First-principles data

Sn substituting for Hf in baddeleyite-type HfO2 (charge +1, spin 1/2, about C1 symmetry, nucleus: O with 3 Hf at 2.04 to 2.20 Å, 2.65 Å from the atom with the most spin) was studied in PBEsol on HSE06 geometries, where its ¹⁷O hyperfine coupling (Axx + Ayy + Azz)/3 equals -7.74 MHz, its ¹⁷O anisotropic hfi parameter (A∥ − a)/2 equals -15.3 MHz, its ¹⁷O nuclear quadrupole coupling e²Qq/h equals -1.65 MHz and its ∫(ρ↑ − ρ↓) dV over the atom's Voronoi cell equals 0.099 electrons.
Within PBEsol ΔSCF on r²SCAN geometries, W substituting for In adjacent to a Zn monovacancy in monoclinic ZnGaInO4 (#10) (Ga and Zn ordered in rows, charge +1, on the In site with 6 O at 2.17 to 2.23 Å, atom: O with 1 W at 1.82 Å and 2 In at 2.24 to 2.28 Å, 1.8 Å from the defect) (remark: such values missed their lab check) is found to have an O 1s core-level shift relative to the same site in the perfect crystal of 0.95 eV and an O 1s core-level binding energy shift relative to the average over O sites in the perfect crystal of 0.72 eV.
the gas-phase dissociative electron attachment e⁻ + MePO3H2 → PO(OH)2⁻ + CH3 (parent molecule: methylphosphonic acid) was studied in B2GP-PLYP-D3(BJ)//ωB97X-D3(BJ) (remark: not checked against measurements), where its thermochemical threshold at 0 K equals 1.56 eV.
Ru substituting for Ga in zinc-blende GaAs (1×10²⁰ cm⁻³ of defects in the +1 charge state, neglecting phonon-carrier scattering) was studied in PBEsol (partly with r²SCAN force constants) + T-matrix and Boltzmann transport (remark: the same calculation in r2SCAN missed its lab check on dopants that give free carriers; the defect's scattering is probably a little low; from a small supercell, whose images affect the defect strongly), where its lattice contribution to thermal conductivity at room temperature including boundary scattering with Lb = 20 nm equals 5.34 W/m-K, its lattice contribution to thermal conductivity at room temperature including boundary scattering with Lb = 100 nm equals 11.1 W/m-K and its lattice contribution to thermal conductivity at room temperature including boundary scattering with Lb = 1000 nm equals 20.7 W/m-K.